When K5CuO2S (space group No. 123) is calculated with r2SCAN+rVV10, the mean Bader basin volume (K) is 21.9 Å³, the mean Bader basin volume (Cu) is 30.8 Å³, the mean Bader basin volume (O) is 17.0 Å³ and the mean Bader basin volume (S) is 46.1 Å³.
When La2Fe2Ge2C (space group C2/m) is calculated with r2SCAN, the mean Bader basin volume (La) is 21.9 Å³, the mean Bader basin volume (Fe) is 13.8 Å³, the mean Bader basin volume (Ge) is 23.9 Å³ and the mean Bader basin volume (C) is 14.2 Å³.
When Nb3Fe8Ga (space group No. 156) is calculated with r2SCAN, the mean Bader basin volume (Nb) is 14.7 Å³, the mean Bader basin volume (Fe) is 12.7 Å³ and the mean Bader basin volume (Ga) is 14.8 Å³.
When BaLaZn2Si2 (space group P-3m1) is calculated with r2SCAN, the mean Bader basin volume (Ba) is 28.8 Å³, the mean Bader basin volume (La) is 23.1 Å³, the mean Bader basin volume (Zn) is 20.1 Å³ and the mean Bader basin volume (Si) is 27.9 Å³.